Calculated properties

gas-phase EI fragmentation pathway MoO2Cl + e⁻ → MoO2 + Cl⁺ + 2e⁻; B2GP-PLYP-D3(BJ)//ωB97X-D3(BJ) (remark: not checked against measurements); thermochemical threshold energy at 0 K 17.51 eV